{"compound": "CaAg2GeSi", "space_group": "I4mm", "method": "r2SCAN-L", "N(E) within ~0.4 eV of E_F [states/eV per atom]": 0.315}
{"compound": "Ta2TiFe3As3", "space_group": "Amm2", "method": "PBEsol", "N(E) within ~0.4 eV of E_F [states/eV per atom]": 0.844, "electron spin polarization in an energy window around E_F [%]": 4.62, "largest local magnetic moment (spin contribution) [μB]": 0.291, "mixing enthalpy with respect to P-62m TiFeAs and P-62m TaFeAs [meV/atom]": -8.018}